DFT results

GGA-PBEsol gives Cd3 Mg1 O5 Zn1 (Cm) a mass density of 5.878 g/cm³, a mean distance to the closest neighbouring atom of 2.037 Å, a length of lattice vector a of 11.49 Å, a lattice parameter b of 3.407 Å, a unit cell dimension c of 8.441 Å and a lattice angle β of the conventional cell of 119.9 °.